Computed values

According to r2SCAN shifted to the HSE06 gap + spin-orbit coupling, monoclinic I4KSb [C2/m] has a refractive index at long wavelengths of 2.47, an electronic permittivity of 6.09, a refractive index at 589 nm of 2.92, a birefringence at long wavelengths of 0.134, a birefringence at 589 nm of 0.285 and an onset of direct absorption at 1 per μm of 1.94 eV.
At the DFT (r2SCAN) level, monoclinic Ga4La3Zn2 [C2/m] shows a formation energy of -0.7 eV/atom.
At the r2SCAN+rVV10 level, triclinic C11H9ClN2O2 [P-1] shows an elastic constant (C11) of 21.2 GPa, an elastic constant (C12) of 12.0 GPa, an elastic constant (C13) of 9.4 GPa, an elastic constant (C22) of 25.3 GPa, an elastic constant (C23) of 10.8 GPa and an elastic constant (C33) of 16.4 GPa.
According to r2SCAN+U+rVV10, triclinic C8H16Mn3N6O16 [P-1] has an other spins edge below the valence band top of 0.60 eV and an other spins edge above the conduction band bottom of 0.02 eV.
At the DFT (r2SCAN) level, monoclinic Al2Pd8Se [C2/m] shows a permittivity at 633 nm (ε1) of -2.3 and a permittivity at 633 nm (ε2) of 19.
According to DFT (r2SCAN), ScCo2Ga3 [Cmcm] has an elastic constant (C44) of 56.4 GPa, an elastic constant (C55) of 59.2 GPa and an elastic constant (C66) of 28.5 GPa.
At the DFT (r2SCAN) level, monoclinic Au2La3Rh [C2/m] shows a formation energy of -0.8 eV/atom.
At the DFT (r2SCAN) level, Y2Ni2Au [P4/mbm] shows an absorption of a small sphere in water (400 to 700 nm) of 19 μm²/μm³ and an absorption of a small sphere in water (700 to 1350 nm) of 5.4 μm²/μm³.